Simulation summary

HSE06@PBE gives the rhombohedral HgZnSSe (11-20) surface (space group R3m) (4.1-Å-thick slab) an ionization potential (IP) of 6.35 eV.

HSE06@PBE predicts that the alpha-quartz GeO2 (0001) surface (space group P3121) (9.6-Å-thick slab) has an ionization potential (IP) of 9.62 eV.

Experimentally, InAs (F-43m) has an ionisation energy of 5.3 eV (photoemission threshold). HSEsol predicts that the WZ InAs (11-20) surface (6.4-Å-thick slab) has an ionization potential (IP) of 5.68 eV.

HSE gives a free-standing 2D crystal of 3R-MoSSe (space group R3m) (2-layer) (remark: doubtful) an ionization potential (IP) of 6.17 eV.

GGA-PBEsol predicts that the rhombohedral BeZnS2 (11-20) surface (space group R3m) (3.6-Å-thick slab) has an ionization potential (IP) of 6.54 eV.

r²SCAN predicts that the CuPt-ordered InGaP2 (11-20) surface (8.0-Å-thick slab) has an ionization potential (IP) of 5.56 eV.

GGA-PBEsol predicts that the orthorhombic Cd2HgSTe2 (010) surface (space group Imm2) (8.9-Å-thick slab) has an ionization potential (IP) of 5.26 eV.

DFT-LDA gives a film with its surfaces parallel to the (0001) planes of Si3N4 (thickness of about 7 Å, with substitution of the outermost N by As) an ionization potential (IP) of 5.47 eV.

r2SCAN+D4 gives the (010) surface of In2AlGaP4 (space group Cm) (10.1 Å film) an ionization potential (IP) of 5.58 eV.

DFT-LDA gives a free-standing 2D crystal of trigonal HfSeS (space group P3m1) (1-layer-thick film) (remark: doubtful) an ionization potential (IP) of 6.06 eV.

Experiment gives In2O3 (Ia-3) an ionisation energy of 8.15 eV. PBE0+D3(BJ) gives the monoclinic In2O3 (100) surface (space group C2/m) (19.3-Å-thick slab) an ionization potential (IP) of 7.86 eV.

DFT-LDA gives a free-standing 2D crystal of monoclinic Hf2ZrSe6 (space group C2/m) (1-layer-thick film) an ionization potential (IP) of 5.64 eV.